Computed values

polycrystalline bcc Mo interconnect line with a 1 nm nonconducting liner, trench twice as deep as wide, 295 K, diffuse walls, no grain boundaries
functional: PBEsol + a Boltzmann-Landauer line model
remark: not checked against measurements; some of the line model's inputs missed their lab checks
linear resistance (R per unit length) of the line in a 12 nm wide trench: 406 Ω/μm

a polycrystalline MnP-type NiSi interconnect line with a 1 nm nonconducting liner, trench twice as deep as wide, 295 K, diffuse walls, grains as long as the conductor is wide
functional: PBEsol + a Boltzmann-Landauer line model
remark: not checked against measurements; some of the line model's inputs missed their lab checks; the grain boundaries' resistance may not be converged; the grain boundaries' resistance may depend on the cell
linear resistance (R per unit length) of the line in a 8 nm wide trench: 6390 Ω/μm
linear resistance (R per unit length) of the line in a 10 nm wide trench: 2990 Ω/μm
linear resistance (R per unit length) of the line in a 15 nm wide trench: 831 Ω/μm
linear resistance (R per unit length) of the line in a 20 nm wide trench: 356 Ω/μm
linear resistance (R per unit length) of the line in a 50 nm wide trench: 30.9 Ω/μm
linear resistance (R per unit length) of the line in a 12 nm wide trench: 1660 Ω/μm